DFT results

| crystal | symmetry | system | method | remark | result |
|---|---|---|---|---|---|
| the gas-phase dissociative electron attachment e⁻ + Hf(OMe)3(SMe) → Hf(OMe)3 + SMe⁻ | - | - | PBE0-D3(BJ)//ωB97X-D3(BJ) | not checked against measurements | 0 K thermochemical limit for the reaction 2.09 eV |
| bond scission of adsorbed CH3CH that gives CH3C* and H* on tungsten (110) | - | - | RPBE//rev-vdW-DF2 | not checked against measurements | ΔE_rxn (species adsorbed separately) -1.07 eV |
| a-InGaZnO4 (cooling rate 3 K/ps) | - | O atom (bonded to 3 In and 1 Zn; 2.67 Å from the defect) at interstitial H (charge -1; as H on metal; nearest metals In at 1.8 Å, Zn at 1.9 Å, Zn at 2.1 Å, Zn at 2.3 Å and In at 3.2 Å) | LAK on r2SCAN geometries | such values missed their lab check; a learned potential made the glass; usually not the lowest form at this charge; includes a lasting rearrangement of the glass | nuclear quadrupole coupling constant C_Q of ¹⁷O 1.94 MHz |
| reaction Mo((CH3)3CN)2(N(CH3)2)2* + H* → Mo((CH3)3CN)2(N(CH3)2)* + HN(CH3)2* on Mo/N-terminated β-Mo2N(001) | - | - | rev-vdW-DF2 | this method puts whole depositions too far uphill; the program warned about an electronic state | ΔE_rxn (species adsorbed separately) -0.07 eV |
| alpha-Al2O3 | R-3c | As on Al's site, charge -1, spin 1/2, about C3 symmetry, nucleus: Al with 6 O at 1.87 to 1.98 Å, 3.19 Å from the atom with the most spin | DD-PBE0 on HSE06 geometries | - | aluminum-27 nuclear quadrupole coupling eQV_zz/h 2.36 MHz; net spin within the atom's Voronoi cell 0.010 electrons |
| Ta2O5 glass | - | reaction Ta-O + H2O → Ta-OH + H-O of one molecule with one Ta-O bond, product, from one representative scissile bond (2.07 Å) with the attacked Ta centre bound to 6 O and the leaving-group O bound to 3 Ta at 106° and 106° to the scissile bond | r2SCAN+rVV10 | a learned potential made the glass; other bonds change too; the attacked bond doesn't fully break | Ta–O distance (attacked atom to leaving atom) 2.22 Å; Ta(attacked)–O(molecule) distance 2.12 Å; O(molecule)–H(transferred) distance 3.61 Å; d(O_leaving–H_transferred) 0.98 Å |
| oxidation of the Si–Si bond in the silicon cluster model Si(SiH3)3–SiH3 by aqueous peracetic acid | - | one-step oxidation, [etchant] = 1 M, 3 extra explicit H2O | r2SCAN-D4/SMD//B3LYP-D4 | this method missed its lab check | G(reactant complex) − G(separated reactants) at 25 °C 24.6 kJ/mol; Gibbs energy of the transition state relative to the separated reactants (2 Si-O bonds form, Si-Si breaks, O-O breaks and 3 H transfers, 25 °C) 69.3 kJ/mol; Gibbs free energy of the product complex relative to the separated reactants at 25 °C -425.6 kJ/mol |
| a-HfO2 (6.7 OH/nm²) | - | reaction O-H* + Hf(NMe2)4 → O-Hf(NMe2)3* + HNMe2 (Hf(NMe2)4 = tetrakis(dimethylamido)hafnium) at a full inhibitor layer of (diethylamino)trimethylsilane (bound by SiMe3(NEt2) + H* → SiC3H9* + C4H11N; 2.5 per nm²), less one molecule per cell,, lateral cell area: 1.19 nm² | HSE06-D3(BJ)//r2SCAN+rVV10 | not checked against measurements; includes a rearrangement of the surface; one patch of a glass that a learned potential made | energy of the separated products relative to the separated reactants -1.65 eV |
| surface reaction Co(CO)2(NO)_ads → Co(CO)(NO)_ads + CO_ads at the Co/Si-terminated (100) surface of CoSi | - | - | optB88-vdW//rev-vdW-DF2 | the same calculation in rev-vdW-DF2 missed its lab check | barrier height from the adsorbed reactant to the transition state 0.10 eV |
| thermal atomic layer deposition of CoSi2 from Co2(CO)8, followed by Si2Cl6 and then H2, on the Si-terminated CoSi2(111) surface | - | doses: 10 Pa for 2 s then 100 Pa for 10 s then 100 Pa for 10 s, with 5 s purges | a mean-field microkinetic model on rev-vdW-DF2 (worse than guessing on published processes) | this model missed its lab check; growth from the precursor alone may be false; the model has no sink for the precursor's carbon, so any that stays limits growth; unlimited, CVD-like growth from an endless supply of gas, off the film's composition, with solid C favoured; not yet steady | net Co GPC at 300 °C 0.33 atoms/nm²; net Si GPC at 300 °C 0.092 atoms/nm² |
| GaF3(01-12) at its fivefold site | - | reaction Ga(acac)* + F* + Sn(acac)2(g) → Ga(acac)2* + SnF(acac)(g) at a top Ga atom (originally bonded to 5 F), 2.01 nm² cell | ωB97M-V//r2SCAN+rVV10 | not checked against measurements; a state may be metastable | reaction energy of the ligand's uptake -0.21 eV |
| polar orthorhombic Hf0.5Zr0.5O2 with Ce substituting for 12.5% of the cations | - | (001) film, equibiaxial strain 0%, one SQS realization, cell contents Hf14Zr14Ce4O64 | r2SCAN+rVV10 | - | unit-cell volume per cation site 34.50 Å3; d_polar, anion average, referenced to fluorite sites 0.266 Å; average in-plane normal stress, (σ1 + σ2)/2, tension positive 0.0 GPa |
| amorphous phase of In-Ga-Zn-O with 10:1:1 cation stoichiometry | - | O atom (bonded to 4 In at 2.13 to 2.38 Å), quenched sample no. 2, free of defects | r2SCAN | such values missed their lab check; a learned potential made the glass | nuclear quadrupole coupling constant C_Q of ¹⁷O -2.63 MHz; EFG asymmetry parameter η 0.58 |
| Si2H5⁺ → SiH3SiH⁺ + H (gas phase) | - | - | ωB97M-V//ωB97X-D3(BJ) | not checked against measurements | fragmentation energy at 0 K 3.65 eV |
| α-cristobalite SiO2(101) with 4.9 single silanols per nm² | - | O atom (in C2H6InO3; bonded to H and O; accepting 2 H bonds from O, donating an H bond to O) of the adsorbed product of the step O-InMe2* + O3 → O-InMe(CH2-OOOH)* (earlier: InMe3 binds at O-H and loses Me as CH4), coverage 0.61 per nm² | PBEsol ΔSCF on r2SCAN+rVV10 geometries | not checked against measurements; the product may have lower forms | O 1s binding energy shift relative to O bonded to O in gas-phase O3 -3.03 eV |
| transition state of the gas-phase reaction Si(CH3)3(NHSi(CH3)3) + SiF(OH)(OSiH3)2 → Si(CH3)3(OSiF(OSiH3)2) + Si(CH3)3(NH2) | - | singlet path; second reactant: a molecular model of a silanol beside a fluoride; surface modeled: silica | ωB97X-D3(BJ) | - | interatomic distance R(Si-N) of the cleaving bond 1.89 Å; Si–N Mayer BO (bond being broken) 0.78; interatomic distance R(H-O) of the cleaving bond 1.74 Å; H–O Mayer BO (bond being broken) 0.09; forming Si–O bond length 2.29 Å; MBO(Si···O) for the bond being formed 0.31 |
| InGaZnO4 (R3m) with Tl on 11.1% of the Ga sites (1.4×10²¹ cm⁻³) | - | crystal with Ga and Zn in separate layers, periodic array of neutral dopants, at the undoped r2SCAN lattice, no spin-orbit coupling | HSE06 on r2SCAN geometries | not checked against measurements | VBM energy of the doped crystal relative to the pristine VBM, after alignment at the host cores 0.027 eV; unfolded weight at the valence band edge Ev 95 %; VBM weight on Tl 0.2 %; doping-induced conduction band edge shift (aligned at the host cores) -0.172 eV; spectral weight retained by the conduction band edge 97 %; Tl share of the CB edge 8.7 % |
| Rh | Fm-3m, no. 225 | helium interstitial (He_i), minimum-energy configuration, He dissolved from the elemental gas | RPBE on rescaled r2SCAN geometries | not checked against measurements | solution energy E_sol excluding zero-point energy 5.12 eV; zero-point-corrected dissolution energy (zero-point term from r²SCAN) 5.21 eV |
| the reaction SiH2I2* → SiH2I* + I* on Si-terminated tetragonal MoSi2(112) precovered with 16.9 Si per nm² | - | 1.24 nm² cell | harmonic transition-state theory on r2SCAN+rVV10//rev-vdW-DF2 | the same calculation in rev-vdW-DF2 missed its lab check on clean surfaces' barriers; the layer has a lower arrangement that the search missed; the surface itself rearranges; counts from the reactant's rearranged layer | log10 of the probability of reaction per surface impingement from the gas at 300 °C -0.9 |
| gas-phase reaction Rh(EtCp)(CO)2 → Rh(EtCp)(CO) + CO | - | - | a collision-limit estimate on PBE0-D3(BJ) with Lindemann falloff | not checked against measurements; a ground state's spin is unsure | upper bound on the rate constant as log10(k/s⁻¹), 300 °C, 100 Pa N2 -3.3 |
| the reaction NO* → N* + O* on Ni-terminated δ-Ni2Si(100) (axes b < a < c) | - | - | RPBE//rev-vdW-DF2 | - | barrier height from the adsorbed reactant to the transition state 1.37 eV |
| clean (0001) surface of ruthenium | - | reaction HfCl4 → HfCl3* + Cl* at a full inhibitor layer of butylamine (bound by BuNH2 → C4H10N* + ½ H2; 2.5 per nm²), less one molecule per cell,, 1.57 nm² periodic slab, gas held at 10 Pa | transition-state theory on r2SCAN+rVV10 | not checked against measurements; with estimated vibrations | Arrhenius Ea of the reaction from the adsorbed state at 250 °C 0.19 eV; log10(A / s⁻¹) for the reaction from the adsorbed state at 250 °C 13.1; log10(k/s⁻¹) from the adsorbed state at 250 °C 11.3; log10 of the backward rate constant (s⁻¹) at 250 °C 11.8; log10 of the forward turnover frequency in s⁻¹ at 250 °C, neglecting the reverse reaction 4.1 |
| reaction Al(N(CH3)2)2(acac)* → Al(N(CH3)2)(acac)* + N(CH3)2* on Al-terminated RuAl(100) | - | acac: acetylacetonate | harmonic transition-state theory on rev-vdW-DF2 | this method missed its lab check on barriers; the program warned about an electronic state | log10 of the forward rate coefficient in s⁻¹ at 200 °C 9.4; log10 of the forward rate coefficient in s⁻¹ at 300 °C 9.9; log10 of the forward rate coefficient in s⁻¹ at 400 °C 10.2; lg(k_rev/s⁻¹) at 300 °C, site-normalised, unit coverages 9.9; log10 of the probability of reaction per surface impingement from the gas at 300 °C 0.0 |
| O vacancy with added NH near the interface of amorphous Al2O3 on amorphous InGaZnO4 | - | within non-crystalline InGaZnO4, 0.7 Å from interface no. 2 | HSE06 | one site in one model; the passivant doesn't stay bonded at the defect; this method missed its lab check | isotropic hyperfine coupling constant A_iso of the 14N nucleus with the most spin density, charge state +3 32.7 MHz |
| gaseous tin tetrabromide (SnBr4) | - | Br atom (bonded to Sn; one of 4 alike), single molecule in vacuum | r2SCAN ΔSCF on r2SCAN+rVV10 geometries | - | Br 3d5/2 photoelectron peak position on a vacuum-referenced binding-energy scale calibrated with one experimental line 76.25 eV; chemical shift ΔEb of the bromine 3d5/2 binding energy relative to bromine bonded to hydrogen in HBr vapour -1.11 eV; initial-state contribution to the Br 3d5/2 core-level shift relative to Br bonded to H in gas-phase HBr 0.29 eV; core-hole screening part of the Br 3d5/2 CLS relative to Br bonded to H in an isolated HBr molecule -1.40 eV |
| wurtzite Al0.67Sc0.33N(0001) film sandwiched between two Pt(111) electrodes under short-circuit boundary conditions | - | 8 cation planes thick, ordered alloy with zigzag chains of the rarer cation, fcc Pt strained to fit the film, abrupt single-domain model, with 2/3 N added for each outermost cation at its top interface, polarized toward the top interface | r2SCAN+rVV10 | not checked against measurements | out-of-plane polarization Pz of the film's central structure, evaluated at zero field with the nonpolar layered hexagonal phase as the reference 107.2 μC/cm2; D at the film center 108.4 μC/cm2; εzz at the film center (relative to bulk at the same in-plane lattice) 0.1 %; average out-of-plane polar off-centering of cations relative to anions in the bulk 0.50 Å |
| the gas-phase reaction HfCp2Cl2 + B(OH)(OSiH3)2 → Hf(OB(OSiH3)2)CpCl2 + CpH | - | second reactant: a molecular model of boron's hydroxyl; surface modeled: silica | transition-state theory with Eckart tunneling on r2SCAN-D4//ωB97X-D3(BJ) | not checked against measurements; part of the path wasn't followed, so the barrier may be higher | log₁₀ of the rate coefficient in cm³ molecule⁻¹ s⁻¹ at 100 °C in the high-pressure limit -23.7; log₁₀ of the rate coefficient in cm³ molecule⁻¹ s⁻¹ at 200 °C in the high-pressure limit -22.2; log₁₀ of the rate coefficient in cm³ molecule⁻¹ s⁻¹ at 300 °C in the high-pressure limit -21.2; log₁₀ of the rate coefficient in cm³ molecule⁻¹ s⁻¹ at 400 °C in the high-pressure limit -20.4 |
| monoclinic (P21/c) HfO2 with Y on 3.12% of the cation sites, Gd on 3.12% of the cation sites and compensating vacancies on 1.56% of the O sites | - | stress-free, one quasi-random Hf30YGdO63 cell | LDA | - | mean static k value at fixed strain 17.3; smallest principal component of the clamped static dielectric tensor 14.4; intermediate principal low-frequency dielectric constant at constant strain, ionic plus electronic 18.0; maximum principal value of the clamped static dielectric tensor (constant strain) 19.6 |
| the reaction Al(CH3CH(CH2)CH3)2(Cp)* → Al(CH3CH(CH2)CH3)(Cp)* + CH3CH(CH2)CH3* on Al/Co-terminated CoAl(110) | - | - | rev-vdW-DF2 | - | dTS(Al-C), breaking bond 2.46 Å; magnitude of the TS imaginary frequency with the slab atoms held fixed 147 1/cm; net Bader charge on the adsorbate in the activated complex -0.78 e; change in forward activation energy on including zero-point energy 0.01 eV |
| the product complex of the gas-phase ligand exchange WOF4 + Si2H6 → WH(O)F3 + SiH3SiH2F | - | singlet | ωB97X-D3(BJ) | - | length of the W–F bond that is cleaved in the reaction 2.45 Å; bond order (Mayer) of the W–F bond broken on going from reactants to products 0.14; length of the Si–H bond that is cleaved in the reaction 3.84 Å; bond order (Mayer) of the Si–H bond broken on going from reactants to products 0.00; r_W–H (bond formed during the reaction) 1.72 Å; Mayer bond order (MBO) of the W–H bond created during the reaction 0.94 |
| gaseous Mo(allyl) | - | name: (allyl)molybdenum | r2SCAN-D4//ωB97X-D3(BJ) | not checked against measurements | vertical ionisation energy (VIE) 6.59 eV; adiabatic ionization potential 6.09 eV; VEA 0.59 eV |
| GaN(0001) surface with 75% of the surface Ga sites terminated by OH and 25% by H2O | - | band of the O-H stretch of hydrogen-bonded OH2 bonded to Ga (the 5th highest in wavenumber of 5 such; one mode per cell), lateral cell size 1.0 nm² | rev-vdW-DF2 | the slab has an unscreened polarization field | harmonic normal-mode frequency 2560 1/cm |